Computed values

Compound & System & Functional & Minimum adsorbate–surface Al–Ir distance [Å] & Shortest Al-Al bond length at the adsorbate/surface interface [Å] & Minimum adsorbate–surface N–Al distance [Å] & Minimum adsorbate–surface N–Ir distance [Å] & Minimum adsorbate–surface Cl–Al distance [Å] & d(Al–N) in the adsorbate [Å] \\
\hline
Al(Me-amd)Cl₂ on IrAl(110) terminated by both Al and Ir & Me-amd: N,N'-dimethylacetamidinate & rev-vdW-DF2 & 2.42 & 2.92 & 2.05 & 2.15 & 2.75 & 2.07 \\